NaRbAsH in P3m1, trigonal was studied in r²SCAN+rVV10, where its density equals 2.96 g/cm³, its energy above competing phases equals 2 meV/atom and its cohesive energy equals 2.29 eV/atom.